Simulation summary

We ran r²SCAN on a (103) slab of tetragonal FeNi$_3$Be$_2$ (P4/mmm, #123) and found that its E$_{surf}$ is 2.50 J/m2.

When a (100) slab of orthorhombic La$_2$Rh$_4$In$_3$ (Cmce, #64) is calculated with r²SCAN, the E$_{surf}$ is 1.21 J/m2.

When a (111) slab of monoclinic BiO$_2$ (C2/c, #15) is calculated with r²SCAN, the E$_{surf}$ is 0.90 J/m2.

When a (010) slab of orthorhombic Ag$_2$NiF$_4$ (Pbam, #55) is calculated with r²SCAN, the E$_{surf}$ is 0.45 J/m2.

When the (012) surface of Sr2GaSnN (P21/m) is calculated with r²SCAN, the E$_{surf}$ is 0.62 J/m2.

We ran r²SCAN on a (11$\bar{2}$1) slab of hexagonal LaNiZn (P$\bar{6}$2m, #189) (non-spin-polarized) and found that its E$_{surf}$ is 1.02 J/m2.

When a (201) slab of monoclinic ordered Ba$_{0.25}$Sr$_{0.75}$Ag (Pm, #6) is calculated with r²SCAN, the E$_{surf}$ is 0.51 J/m2.

When the (01-1) surface of Bi8NiIn3Nb4O28 (P1) is calculated with r²SCAN, the E$_{surf}$ is 0.63 J/m2.

We ran r²SCAN+rVV10 on the (111) surface of Rb2Se2S (Cmc21) and found that its E$_{surf}$ is 0.27 J/m2.

We ran r²SCAN on a (101) slab of L10 PtCd and found that its E$_{surf}$ is 1.17 J/m2.

We ran r²SCAN on the (100) surface of Sr8Pd23MoO32 (I-4m2) and found that its E$_{surf}$ is 1.57 J/m2.

We ran r²SCAN on a (31$\bar{1}$) slab of monoclinic Ag$_4$In$_3$Sb(SeO$_4$)$_8$ (C2/m, #12) and found that its E$_{surf}$ is 0.36 J/m2.

We ran r²SCAN on a (101) slab of o-Zr$_3$N$_4$ and found that its E$_{surf}$ is 1.71 J/m2.

When a (12$\bar{3}$2) slab of rhombohedral RbBO$_2$ (R$\bar{3}$c, #167) is calculated with r²SCAN, the E$_{surf}$ is 0.37 J/m2.

When the (111) surface of ZrZn2Sn (P4/mmm) is calculated with r²SCAN, the E$_{surf}$ is 1.08 J/m2.

We ran r²SCAN+U+rVV10 on a (201) slab of paratellurite (TeO$_2$) and found that its E$_{surf}$ is 0.66 J/m2.